Simulation summary

r²SCAN gives Pt9AuSn2 in P4/mmm an optical reflectivity R at 450 nm of 56 %, an optical reflectivity R at 550 nm of 65 %, an optical reflectivity R at 633 nm of 67 % and an optical reflectivity R at 650 nm of 67 %.